formula & symmetry & system & method & remark & result \\
\hline
Mg5MnPt6(001) surface & #71 & thickness t = 12.4 Å & r2SCAN meta-GGA & - & largest local spin magnetic moment μ_spin 4.147 μ_B \\
Sc5Pt4Sn(101) surface & #123 & thickness t = 12.8 Å & r2SCAN+rVV10+SOC & doubtful: it includes the strain energy of another functional's geometry & surface energy σ 1.86 J/m2 \\
Hg2Zn5Te7 & R3m & neutral Te interstitial, 42-atom cell, from the pure elements & r2SCAN+D3(BJ)-ATM & doubtful: it includes the strain energy of another functional's geometry & E_f 2.01 eV \\
BaSr2Al2SnO9 & P-3m1 & - & vdW-DF & - & density of states within about 0.4 eV of the Fermi energy 0.665 states/eV per atom \\